[DFT (LDA)] Cs2Li4BiSb (space group Pmm2) (remark: doubtful: it includes the strain energy of another functional's geometry): E_mix (ref. CsLi2Sb and CsLi2Bi, both Pmmn) = 0.787 meV/atom
[DFT-r2SCAN] Rb2AuCuSe2 (space group #12), uniaxial strain ε = -1% along [001] (remark: without LO-TO splitting): highest-frequency Γ mode without LO–TO splitting = 310 cm⁻¹
[DFT (LDA)] TiAuAl (space group #107): average DOS within approximately ±0.2 eV of the Fermi level = 0.562 states/eV per atom, ⟨vF⟩ = 3.853 10⁵ m/s
[DFT-PBEsol] Ba2SrMgZn2Se6 (space group C2/m): transverse acoustic velocity vT in polycrystalline form = 2.015 km/s, θD from the mean sound velocity = 222.3 K
[DFT-r2SCAN] Ti2SiN (space group P63/mmc): basal-plane ρe-ph at room temperature = 9.468 micro-ohm cm, phonon contribution to the c-axis resistivity at room temperature = 43.22 micro-ohm cm, λep = 0.275, electron MFP at room temperature = 10.60 nm
[GW (G0W0@HSE06)] PdPbF6 (space group #148), (0001) biaxial strain, ε = +1%: calculated Eg (direct) = 5.653 eV
[GW (G0W0@r2SCAN)] zincblende magnesium telluride, under uniaxial strain of +2% in the [001] direction, other dimensions fixed: calculated band gap = 3.9 eV [experiment: unstrained MgTe (zincblende, F-43m): band gap 3.4 eV (direct, low temperature)]
[DFT-PBEsol] Y2Hf2RuIr3 (space group #107): vL (polycrystal) = 4.233 km/s, transverse acoustic velocity vT in polycrystalline form = 2.075 km/s, θD from the mean sound velocity = 264.0 K